DFT results

[DFT-r2SCAN] Si diffusion along the Σ9 (221)[1-10] symmetric tilt grain boundary in fcc Cu (remark: this method missed its lab check): energy of the segregated solute minus that at its most stable site in bulk Cu = -0.22 eV